Crystal; Space group; Case; Theory; Remark; Result
Hf2ZrS5Se; P3m1; biaxially strained by -1.5% in the (0001) plane; r²SCAN+D3(BJ); -; "harmonic average of the effective mass of holes over crystal directions 0.321 m_0; elastic strain energy 5.915 meV atom⁻¹; average of the two in-plane principal stresses (tension taken as positive) -2.729 GPa"
BaSrTi2O6; Pmm2; uniaxial [001] strain of +2.4%; PBEsol; doubtful; harmonic average of the effective mass of holes over crystal directions 1.213 m_0
NaCrO2; C2/m; +1.5% biaxial strain in the (001) plane; mBJ; -; "harmonic average of the effective mass of holes over crystal directions 2.901 m_0; maximum local spin moment 2.726 Bohr magnetons"
CPH6F; -; free-standing 2D crystal; LDA; -; harmonic average of the effective mass of holes over crystal directions 2.954 m_0
ScZnGaO4; R3m; at the lattice parameters of ScZnInO4; AM05; -; harmonic average of the effective mass of holes over crystal directions 0.678 m_0
Cs2FCl; R-3m; -; PBE; doubtful; harmonic average of the effective mass of holes over crystal directions 2.800 m_0
In4P3As; R3m; -; PBEsol; doubtful: the gap is so narrow that the bands may be inverted; harmonic average of the effective mass of holes over crystal directions 0.057 m_0
Li3PO4; Pnma; -; mBJ; doubtful; harmonic average of the effective mass of holes over crystal directions 5.334 m_0
ZnSnO2; P4mm; -; r2SCAN; doubtful; harmonic average of the effective mass of holes over crystal directions 1.100 m_0
KLaHfTiO6; F-43m; -; PBEsol; doubtful; harmonic average of the effective mass of holes over crystal directions 1.281 m_0
MgZn5O6; R3; -; PBE; -; harmonic average of the effective mass of holes over crystal directions 0.586 m_0
InScO3; P3m1; biaxially strained by +2.4% in the (11-20) plane; r2SCAN; doubtful; harmonic average of the effective mass of holes over crystal directions 1.279 m_0
GeSi4; C2/m; uniaxial [010] strain of +1%; GFN1-xTB (tight binding); -; "harmonic average of the effective mass of holes over crystal directions 0.273 m_0; elastic strain energy 0.799 meV atom⁻¹; applied uniaxial stress (σ > 0 for tension) 1.135 GPa"
Mg2LaSbO6; R-3; -; PBE; -; harmonic average of the effective mass of holes over crystal directions 2.241 m_0
Cs2Zn3ZrF12; R-3m; -; PBE; doubtful; harmonic average of the effective mass of holes over crystal directions 1.438 m_0
BeMgO2; P3m1; -; PBEsol; -; harmonic average of the effective mass of holes over crystal directions 2.955 m_0